Simulation summary

PBEsol run on Mg3NbAu4 (space group P4/mmm, no. 123), -1% isotropic strain within the (001) plane finished: average volume per atom = 17.0 Å³ per atom
vdW-DF3-opt2 run on Sb4Te2S (space group R-3m) finished: average volume per atom = 30.0 Å³ per atom